Computed values

Task: estimate the r2SCAN + spin-orbit coupling result for Co5Ir [#65].
Answer: m_orb(Ir) for M ∥ b 0.136 μB and orbital moment per Ir atom (M ∥ c) 0.142 μB

Task: estimate the r2SCAN + spin-orbit coupling result for In2VTe4 [#164].
Answer: orbital moment per V atom (M ∥ c) 0.018 μB

Task: estimate the r2SCAN + spin-orbit coupling result for Tl3Mn2GeCl9 [#164].
Answer: orbital moment per Mn atom (M ∥ c) 0.005 μB and μ_orb of Mn (spins ∥ a) 0.005 μB

Q: What does r2SCAN + spin-orbit coupling give for MnPt2Cu [#139]?
A: The mL(Mn) with the spin axis along [0 1 −0.82] is 0.029 μB, the mL(Pt) with the spin axis along [0 1 −0.82] is -0.014 μB and the μ_orb of Mn (spins ∥ a) is 0.038 μB.

Task: estimate the r2SCAN + spin-orbit coupling result for Hf2Co2Ga [#71].
Answer: m_orb(Hf) for M ∥ b -0.014 μB and μ_orb of Hf (spins ∥ a) -0.016 μB

Q: What does r2SCAN + spin-orbit coupling give for MgMnRh4Al2 [#123]?
A: The m_orb(Mn) for M ∥ b is 0.022 μB and the orbital moment per Mn atom (M ∥ c) is 0.021 μB.

Task: estimate the r2SCAN + spin-orbit coupling result for Ti6FeGa2 [#189].
Answer: orbital moment per Fe atom (M ∥ c) 0.014 μB and μ_orb of Fe (spins ∥ a) 0.013 μB

Q: What does r2SCAN + spin-orbit coupling give for FeRh2Pt5 [Fmmm]?
A: The μ_orb of Fe (spins ∥ a) is 0.056 μB, the μ_orb of Rh (spins ∥ a) is 0.039 μB, the m_orb(Fe) for M ∥ b is 0.058 μB and the m_orb(Rh) for M ∥ b is 0.069 μB.

Task: estimate the r2SCAN + spin-orbit coupling result for Sc2Fe6Ge3 [#189].
Answer: orbital moment per Sc atom (M ∥ c) -0.004 μB

Task: estimate the r2SCAN + spin-orbit coupling result for NbFeNi2 [#123].
Answer: μ_orb of Fe (spins ∥ a) 0.039 μB

Task: estimate the r2SCAN + spin-orbit coupling result for Mn2Co3Zn [#65].
Answer: m_orb(Mn) for M ∥ b 0.013 μB, m_orb(Zn) for M ∥ b -0.002 μB, orbital moment per Mn atom (M ∥ c) 0.012 μB and orbital moment per Zn atom (M ∥ c) -0.002 μB

Task: estimate the r2SCAN + spin-orbit coupling result for ZnAlCrS4 [Imma].
Answer: m_orb(Cr) for M ∥ b -0.016 μB and orbital moment per Cr atom (M ∥ c) -0.016 μB